{"formula": "ZnAu2SiS3Te", "sg": "#8", "xc": "PBEsol", "ρ_calc [g/cc]": 6.699, "nearest-neighbor distance averaged over all atoms [Å]": 2.292, "a-axis length [Å]": 8.347, "lattice constant b [Å]": 7.702, "c lattice constant [Å]": 6.770, "β angle of the conventional unit cell [degrees]": 125.9}
{"formula": "Zn9Mn3Y", "sg": "#12", "xc": "PBEsol", "remark": "not the ground state", "ρ_calc [g/cc]": 7.313, "nearest-neighbor distance averaged over all atoms [Å]": 2.578, "a-axis length [Å]": 5.079, "lattice constant b [Å]": 12.31, "c lattice constant [Å]": 6.571, "β angle of the conventional unit cell [degrees]": 111.5}
{"formula": "Al5PBi2Sb2", "sg": "#119", "xc": "r²SCAN", "ρ_calc [g/cc]": 4.834, "nearest-neighbor distance averaged over all atoms [Å]": 2.623, "a-axis length [Å]": 4.318, "c lattice constant [Å]": 30.49, "average of the 4 shortest interatomic distances from the Al site [Å]": 2.646}
{"formula": "MgBa2SeO6", "sg": "#225", "case": "-1.2% biaxial strain in the (001) plane", "xc": "r²SCAN", "ρ_calc [g/cc]": 6.309, "nearest-neighbor distance averaged over all atoms [Å]": 2.049, "shortest bond length from Mg to its first coordination sphere [Å]": 2.107, "d_max from Mg to its first coordination shell [Å]": 2.196, "strain perpendicular to the (001) plane [%]": 1.239}